Relaxed structures from a DFT study of N on Si's site at the Si core of the Lomer edge dislocation in SiC (F-43m)

They can include metastable forms and reference structures, such as a clean host or a free molecule. Learned potentials proposed many of the starting structures, and made any amorphous part.

The defect in the dipole's cell (C280NSi279, net moment 1 μB), relaxed in r2SCAN:
560
Lattice="15.3561 -15.482 -1.5404 15.3562 15.482 1.5401 0 0 12.3218" pbc="T T T"
Si 15.317 -13.822 -0.002
C 13.919 -12.654 -0.001
C 16.973 -12.728 -0.004
Si 18.834 -9.453 -0.013
Si 15.748 -9.4 -0.005
Si 12.737 -9.321 -0.001
Si 9.728 -9.209 0.003
C 20.432 -8.355 -0.008
C 14.275 -8.265 -0.004
C 17.317 -8.311 -0.009
C 8.186 -8.197 0.005
C 11.269 -8.208 0
Si 6.646 -5.166 0.012
Si 9.72 -5.164 0.004
Si 12.716 -5.058 -0.009
Si 15.721 -4.987 -0.004
Si 18.814 -4.947 -0.004
Si 21.962 -4.878 -0.004
Si 25.121 -4.877 -0.003
C 8.186 -4.187 0.012
C 5.165 -4.081 0.03
C 11.172 -4.037 -0.017
C 14.15 -3.901 -0.004
C 17.205 -3.858 -0.003
C 20.333 -3.79 -0.003
C 26.749 -3.789 -0.002
C 23.541 -3.691 -0.002
Si 9.315 -1.022 -0.002
Si 4.187 -0.685 -0.004
Si 12.178 -0.667 -0.002
Si 1.133 -0.584 -0.001
Si 15.237 -0.579 -0.001
Si 18.347 -0.515 0
Si 28.738 -0.515 -0.001
Si 21.546 -0.365 0
Si 25.539 -0.365 0
Si 7.031 -1.042 0.056
C 15.07 -14.907 1.539
Si 14.074 -11.565 1.539
Si 17.125 -11.634 1.535
C 18.761 -10.562 1.532
C 15.665 -10.491 1.537
C 12.677 -10.375 1.541
Si 8.187 -7.185 1.547
Si 11.271 -7.188 1.542
Si 14.282 -7.193 1.535
Si 17.324 -7.197 1.534
Si 20.432 -7.204 1.534
Si 23.542 -7.205 1.535
C 9.734 -6.179 1.545
C 12.77 -6.111 1.533
C 15.784 -6.083 1.536
C 18.863 -6.075 1.535
C 21.985 -6.034 1.536
Si 8.186 -3.177 1.548
Si 11.115 -3.01 1.536
Si 14.032 -2.818 1.538
Si 17.089 -2.757 1.538
Si 20.251 -2.666 1.538
Si 26.833 -2.666 1.539
Si 23.542 -2.536 1.539
C 9.597 -2.044 1.533
C 3.934 -1.762 1.54
C 12.438 -1.754 1.536
C 15.457 -1.668 1.538
C 18.553 -1.611 1.539
C 28.531 -1.612 1.539
C 21.768 -1.48 1.54
C 25.317 -1.48 1.54
Si 6.239 1.436 1.532
Si 10.137 1.44 1.536
Si 3.053 1.593 1.534
Si 13.323 1.6 1.538
Si 16.413 1.662 1.54
Si 19.436 1.757 1.541
Si 27.651 1.757 1.54
Si 22.254 2.084 1.542
Si 24.833 2.084 1.542
C 8.19 2.413 1.534
C 4.785 2.652 1.53
C 11.592 2.659 1.537
C 14.759 2.758 1.539
C 17.812 2.829 1.542
C 20.7 3.046 1.543
C 26.387 3.046 1.541
C 23.543 3.32 1.543
Si 6.623 5.945 1.531
Si 9.753 5.95 1.535
Si 12.902 6.04 1.537
Si 15.982 6.084 1.541
Si 18.992 6.161 1.544
Si 22.001 6.273 1.545
C 8.187 7.113 1.534
C 11.299 7.132 1.537
C 14.416 7.177 1.539
C 17.454 7.217 1.544
C 20.459 7.273 1.546
Si 12.912 10.535 1.539
Si 15.999 10.492 1.542
C 14.518 11.622 1.54
C 17.565 11.572 1.543
C 6.64 -6.181 1.552
Si 5.25 -3.023 1.559
C 6.77 -2.057 1.585
Si 18.987 10.398 1.555
Si 15.317 -13.821 3.079
C 13.918 -12.654 3.08
C 16.972 -12.726 3.077
Si 15.747 -9.398 3.078
Si 18.83 -9.447 3.076
Si 12.736 -9.32 3.082
Si 9.729 -9.208 3.085
C 20.431 -8.352 3.075
C 14.274 -8.262 3.079
C 17.314 -8.308 3.078
C 8.187 -8.196 3.088
C 11.269 -8.206 3.085
Si 6.649 -5.164 3.091
Si 9.725 -5.162 3.085
Si 12.73 -5.069 3.078
Si 15.728 -4.989 3.078
Si 18.817 -4.948 3.077
Si 21.963 -4.878 3.077
Si 25.122 -4.877 3.078
C 8.188 -4.18 3.089
C 5.178 -4.063 3.1
C 11.193 -4.056 3.077
C 14.16 -3.905 3.078
C 17.21 -3.86 3.078
C 20.335 -3.79 3.078
C 26.75 -3.79 3.079
C 23.542 -3.691 3.078
Si 7.039 -1.034 3.096
Si 9.336 -1.035 3.074
Si 4.182 -0.677 3.077
Si 12.194 -0.674 3.077
Si 1.129 -0.583 3.079
Si 15.245 -0.581 3.079
Si 18.35 -0.515 3.08
Si 28.736 -0.516 3.08
Si 21.548 -0.365 3.08
Si 25.539 -0.365 3.08
C 5.899 0.381 3.072
C 10.476 0.381 3.075
C 2.803 0.514 3.077
C 13.573 0.517 3.078
C 16.66 0.576 3.08
C 19.758 0.672 3.081
C 27.329 0.672 3.08
C 22.724 1.067 3.082
C 24.362 1.067 3.082
Si 8.189 3.583 3.072
Si 4.909 3.763 3.069
Si 11.467 3.765 3.076
Si 14.607 3.852 3.08
Si 17.656 3.917 3.083
Si 20.608 4.098 3.084
Si 26.479 4.099 3.082
Si 23.543 4.286 3.083
C 6.597 4.786 3.072
C 9.779 4.789 3.075
C 12.97 4.924 3.078
C 16.066 4.994 3.083
C 19.053 5.107 3.085
C 22.013 5.268 3.085
C 25.074 5.268 3.084
Si 11.297 8.281 3.078
Si 14.405 8.289 3.081
Si 17.441 8.282 3.088
Si 20.457 8.292 3.089
C 9.742 9.449 3.077
C 12.865 9.409 3.079
C 15.943 9.398 3.083
C 18.949 9.356 3.095
Si 14.638 12.724 3.08
Si 17.693 12.658 3.081
C 16.271 13.811 3.08
C 15.075 -14.907 4.62
Si 14.078 -11.567 4.621
Si 17.13 -11.638 4.62
C 18.769 -10.57 4.619
C 15.669 -10.493 4.62
C 12.679 -10.376 4.622
Si 8.186 -7.183 4.629
Si 11.268 -7.184 4.626
Si 14.282 -7.194 4.621
Si 17.324 -7.195 4.619
Si 20.433 -7.203 4.616
Si 23.543 -7.204 4.616
C 6.641 -6.174 4.634
C 9.729 -6.17 4.631
C 12.771 -6.113 4.623
C 15.784 -6.082 4.619
C 18.864 -6.075 4.618
C 21.987 -6.033 4.617
Si 8.186 -3.168 4.622
Si 5.257 -3.01 4.634
Si 11.121 -3.013 4.618
Si 14.035 -2.819 4.618
Si 17.09 -2.758 4.619
Si 20.252 -2.666 4.619
Si 26.835 -2.665 4.62
Si 23.543 -2.536 4.619
C 6.772 -2.044 4.625
C 9.603 -2.045 4.614
C 3.935 -1.756 4.621
C 12.441 -1.754 4.618
C 15.459 -1.669 4.619
C 18.554 -1.611 4.62
C 28.533 -1.611 4.62
C 21.768 -1.48 4.62
C 25.318 -1.48 4.62
Si 6.239 1.446 4.603
Si 10.139 1.441 4.612
Si 3.053 1.597 4.615
Si 13.324 1.6 4.618
Si 16.414 1.662 4.62
Si 19.436 1.757 4.622
Si 27.651 1.757 4.62
Si 22.254 2.084 4.622
Si 24.833 2.084 4.622
C 8.189 2.418 4.609
C 4.782 2.659 4.609
C 11.593 2.66 4.616
C 14.76 2.758 4.62
C 17.813 2.829 4.622
C 20.7 3.046 4.623
C 26.387 3.046 4.622
C 23.544 3.32 4.623
Si 6.622 5.949 4.613
Si 9.754 5.952 4.615
Si 12.902 6.041 4.62
Si 15.984 6.086 4.626
Si 18.993 6.161 4.627
Si 22.002 6.273 4.627
C 8.187 7.115 4.615
C 11.3 7.133 4.618
C 14.418 7.178 4.622
C 17.456 7.219 4.631
C 20.46 7.273 4.63
Si 18.998 10.409 4.633
Si 12.913 10.535 4.62
Si 16.002 10.493 4.622
C 14.519 11.623 4.621
C 17.57 11.575 4.623
Si 7.054 -1.012 6.132
Si 9.332 -1.027 6.145
C 5.912 0.392 6.134
Si 8.191 3.591 6.146
Si 15.329 -13.822 6.159
C 13.926 -12.656 6.161
C 16.989 -12.735 6.16
Si 15.749 -9.4 6.16
Si 18.834 -9.45 6.158
Si 12.738 -9.321 6.162
Si 9.729 -9.21 6.164
C 20.434 -8.354 6.157
C 14.276 -8.265 6.161
C 17.317 -8.309 6.159
C 8.187 -8.198 6.167
C 11.269 -8.208 6.164
Si 6.65 -5.157 6.175
Si 9.716 -5.151 6.17
Si 12.722 -5.063 6.164
Si 15.724 -4.987 6.16
Si 18.815 -4.947 6.159
Si 21.964 -4.877 6.158
Si 25.123 -4.877 6.159
C 8.173 -4.157 6.173
C 5.215 -4.016 6.203
C 11.181 -4.044 6.168
C 14.154 -3.902 6.161
C 17.207 -3.858 6.16
C 20.334 -3.789 6.159
C 26.752 -3.789 6.16
C 23.543 -3.691 6.159
Si 4.193 -0.672 6.156
Si 12.186 -0.668 6.156
Si 1.136 -0.582 6.16
Si 15.24 -0.58 6.159
Si 18.348 -0.515 6.16
Si 28.74 -0.515 6.16
Si 21.547 -0.365 6.161
Si 25.54 -0.365 6.161
C 10.472 0.387 6.154
C 2.81 0.514 6.157
C 13.568 0.518 6.158
C 16.657 0.576 6.161
C 19.757 0.671 6.162
C 27.331 0.672 6.161
C 22.725 1.066 6.162
C 24.363 1.066 6.162
Si 4.921 3.75 6.156
Si 11.463 3.762 6.158
Si 14.603 3.85 6.161
Si 17.655 3.916 6.163
Si 20.608 4.097 6.164
Si 26.48 4.097 6.162
Si 23.544 4.285 6.164
C 6.6 4.787 6.152
C 9.779 4.792 6.153
C 12.968 4.921 6.16
C 16.064 4.991 6.164
C 19.052 5.104 6.166
C 22.013 5.266 6.165
C 25.075 5.267 6.164
Si 11.298 8.282 6.159
Si 14.409 8.291 6.162
Si 17.451 8.292 6.172
Si 20.461 8.296 6.171
C 9.744 9.45 6.158
C 12.867 9.409 6.16
C 15.948 9.402 6.164
C 18.965 9.376 6.182
Si 14.641 12.725 6.16
Si 17.697 12.663 6.162
C 16.272 13.812 6.16
C 15.099 -14.908 7.7
Si 14.081 -11.567 7.7
Si 17.137 -11.64 7.698
C 18.778 -10.577 7.696
C 15.673 -10.496 7.699
C 12.681 -10.378 7.701
Si 8.184 -7.186 7.707
Si 11.266 -7.185 7.704
Si 14.281 -7.194 7.701
Si 17.323 -7.194 7.698
Si 20.434 -7.203 7.697
Si 23.543 -7.204 7.697
C 6.64 -6.177 7.71
C 9.727 -6.173 7.706
C 12.768 -6.113 7.703
C 15.782 -6.081 7.7
C 18.863 -6.074 7.698
C 21.986 -6.033 7.698
Si 8.172 -3.16 7.712
Si 11.09 -2.995 7.708
Si 14.02 -2.815 7.7
Si 17.083 -2.756 7.7
Si 20.249 -2.665 7.7
Si 26.837 -2.665 7.7
Si 23.543 -2.536 7.7
C 9.563 -2.02 7.708
C 3.947 -1.755 7.699
C 12.417 -1.749 7.698
C 15.446 -1.666 7.7
C 18.548 -1.611 7.7
C 28.539 -1.611 7.7
C 21.766 -1.48 7.701
C 25.32 -1.48 7.701
Si 6.306 1.417 7.676
Si 10.092 1.453 7.686
Si 3.08 1.589 7.699
Si 13.304 1.601 7.697
Si 16.406 1.662 7.7
Si 19.433 1.756 7.702
Si 27.656 1.757 7.701
Si 22.255 2.083 7.703
Si 24.834 2.083 7.702
C 8.2 2.421 7.677
C 4.816 2.625 7.7
C 11.576 2.652 7.698
C 14.75 2.754 7.701
C 17.808 2.827 7.703
C 20.699 3.044 7.704
C 26.39 3.044 7.702
C 23.544 3.319 7.704
Si 6.625 5.947 7.694
Si 9.753 5.951 7.696
Si 12.902 6.04 7.7
Si 15.984 6.085 7.703
Si 18.994 6.16 7.706
Si 22.002 6.271 7.706
C 8.188 7.115 7.696
C 11.3 7.132 7.699
C 14.418 7.178 7.701
C 17.456 7.217 7.707
C 20.461 7.271 7.708
Si 19.019 10.433 7.724
Si 12.916 10.536 7.701
Si 16.009 10.496 7.703
C 14.525 11.624 7.702
C 17.579 11.58 7.704
Si 5.304 -2.954 7.759
C 6.838 -1.895 7.781
N 7.25 -0.876 8.84
Si 15.331 -13.823 9.24
C 13.928 -12.657 9.24
C 16.995 -12.738 9.235
Si 18.836 -9.452 9.232
Si 15.75 -9.4 9.238
Si 12.738 -9.321 9.241
Si 9.728 -9.211 9.244
C 20.434 -8.355 9.235
C 14.276 -8.266 9.24
C 17.317 -8.31 9.236
C 8.186 -8.199 9.246
C 11.269 -8.209 9.242
Si 9.711 -5.156 9.245
Si 12.716 -5.061 9.242
Si 15.719 -4.985 9.239
Si 18.813 -4.947 9.238
Si 21.962 -4.877 9.238
Si 25.122 -4.877 9.239
C 8.172 -4.167 9.245
C 11.173 -4.044 9.241
C 14.147 -3.9 9.24
C 17.203 -3.858 9.239
C 20.333 -3.789 9.239
C 26.751 -3.789 9.24
C 23.542 -3.691 9.239
Si 9.094 -1.02 9.186
Si 4.272 -0.717 9.242
Si 12.123 -0.678 9.237
Si 1.162 -0.588 9.241
Si 15.218 -0.581 9.239
Si 18.34 -0.515 9.241
Si 28.748 -0.517 9.241
Si 21.545 -0.365 9.241
Si 25.542 -0.366 9.241
C 6.172 0.184 9.159
C 10.303 0.379 9.23
C 2.883 0.502 9.237
C 13.515 0.518 9.238
C 16.639 0.576 9.241
C 19.75 0.671 9.242
C 27.34 0.672 9.241
C 22.724 1.066 9.243
C 24.364 1.066 9.243
Si 8.195 3.581 9.232
Si 4.932 3.738 9.229
Si 11.461 3.761 9.237
Si 14.602 3.849 9.24
Si 17.653 3.916 9.243
Si 20.607 4.096 9.244
Si 26.481 4.097 9.242
Si 23.544 4.284 9.244
C 6.606 4.78 9.233
C 9.778 4.787 9.236
C 12.966 4.921 9.239
C 16.063 4.991 9.242
C 19.052 5.104 9.245
C 22.013 5.265 9.245
C 25.075 5.266 9.244
Si 11.298 8.281 9.239
Si 14.408 8.29 9.241
Si 17.448 8.289 9.245
Si 20.46 8.293 9.248
C 9.743 9.449 9.239
C 12.867 9.409 9.24
C 15.947 9.401 9.242
C 18.96 9.368 9.249
Si 14.646 12.725 9.242
Si 17.708 12.662 9.243
C 16.284 13.813 9.241
Si 6.644 -5.162 9.251
C 5.183 -4.049 9.257
C 9.52 -1.991 10.737
Si 6.344 1.347 10.749
C 4.843 2.584 10.738
C 15.074 -14.907 10.78
Si 14.079 -11.567 10.78
Si 17.134 -11.642 10.773
C 18.779 -10.584 10.762
C 15.672 -10.496 10.776
C 12.68 -10.377 10.781
Si 8.184 -7.185 10.786
Si 11.267 -7.186 10.781
Si 14.28 -7.194 10.779
Si 17.323 -7.195 10.776
Si 20.433 -7.204 10.775
Si 23.543 -7.205 10.777
C 6.638 -6.178 10.789
C 9.728 -6.176 10.782
C 12.768 -6.113 10.778
C 15.782 -6.082 10.778
C 18.863 -6.075 10.777
C 21.986 -6.034 10.777
Si 8.159 -3.172 10.787
Si 5.226 -3.036 10.811
Si 11.063 -2.978 10.763
Si 14.012 -2.814 10.779
Si 17.08 -2.756 10.779
Si 20.248 -2.665 10.78
Si 26.834 -2.665 10.78
Si 23.542 -2.536 10.78
C 3.925 -1.769 10.783
C 12.405 -1.747 10.778
C 15.44 -1.666 10.78
C 18.545 -1.61 10.781
C 28.534 -1.611 10.781
C 21.765 -1.48 10.781
C 25.318 -1.48 10.781
Si 10.097 1.447 10.779
Si 3.085 1.581 10.772
Si 13.304 1.601 10.779
Si 16.405 1.662 10.782
Si 19.433 1.757 10.783
Si 27.657 1.756 10.781
Si 22.254 2.083 10.783
Si 24.834 2.083 10.783
C 8.211 2.402 10.781
C 11.577 2.649 10.773
C 14.749 2.754 10.779
C 17.808 2.827 10.783
C 20.699 3.044 10.784
C 26.39 3.044 10.782
C 23.544 3.319 10.784
Si 6.626 5.944 10.774
Si 9.753 5.949 10.777
Si 12.902 6.04 10.779
Si 15.983 6.085 10.782
Si 18.993 6.16 10.785
Si 22.001 6.271 10.786
C 8.188 7.114 10.777
C 11.299 7.132 10.778
C 14.417 7.178 10.781
C 17.455 7.217 10.784
C 20.46 7.272 10.787
Si 19.001 10.415 10.787
Si 12.914 10.536 10.781
Si 16.003 10.494 10.782
C 14.521 11.623 10.781
C 17.57 11.576 10.782
C 6.736 -2.137 10.971
C 5.905 0.374 12.322
C 10.465 0.386 12.317
C 2.81 0.509 12.318
C 13.564 0.518 12.319
C 16.655 0.576 12.321
C 19.755 0.672 12.322
C 27.331 0.672 12.321
C 22.724 1.066 12.323
C 24.362 1.067 12.323
Si 8.193 3.58 12.317
Si 4.934 3.728 12.296
Si 11.463 3.76 12.316
Si 14.603 3.849 12.32
Si 17.654 3.916 12.323
Si 20.607 4.097 12.325
Si 26.48 4.097 12.323
Si 23.544 4.285 12.325
C 6.604 4.778 12.311
C 9.779 4.787 12.317
C 12.967 4.92 12.318
C 16.064 4.991 12.322
C 19.052 5.105 12.325
C 22.012 5.266 12.326
C 25.075 5.266 12.324
Si 11.297 8.281 12.319
Si 14.406 8.29 12.321
Si 17.444 8.285 12.324
Si 20.457 8.293 12.328
C 9.742 9.449 12.319
C 12.865 9.409 12.32
C 15.944 9.399 12.322
C 18.954 9.364 12.326
Si 14.64 12.724 12.321
Si 17.691 12.657 12.323
C 16.273 13.811 12.322
